When β-Ga2O3 [C2/m] is calculated with PBE+D3, the calculated smallest direct gap is 2.231 eV. When it is measured, the smallest direct gap is 4.9 eV (β, ARPES). When Sr substituting for Na in C15 NaPt2 [Fd-3m] (1 in 8) is calculated with DFT (PBEsol) (remark: doubtful: it includes the strain energy of another functional's geometry), the substitution energy E_sub is -2.19 eV. When the neutral lanthanum self-interstitial in LaB₆ [Pm3̄m] (28-atom cell, La-rich) is calculated with DFT (r2SCAN), the defect formation energy is 11.47 eV. When the (100) surface of PtCdPb [P4/nmm] (7.1 Å film) is calculated with DFT (PBE), the average nearest-neighbor distance is 2.789 Å, the extent of the slab's atomic coordinates along the surface normal is 5.339 Å and the shortest interatomic distance d_min is 2.711 Å. When nitrogen on the oxygen site (site 1 of 3) in CrO₃ [Ama2] (16.7% N) is calculated with PBE+D3(BJ), the net spin magnetic moment per cell is 1 μB. We ran DFT (PBE) on the (001) surface of MnP-type PdSi [Pnma] (12.2 Å film) and found that its vacuum work function is 4.48 eV. We ran WC on CsCl-type LuAu and found that its electronic density of states near the Fermi level (within about 0.4 eV) is 0.521 states/eV per atom. We ran SevenNet-0 (machine-learned potential) on bromine on the selenium site (4-fold site) in CsAg₄Se₃ [P4/mmm] (1 in 12) and found that its substitution energy E_sub is -1.24 eV.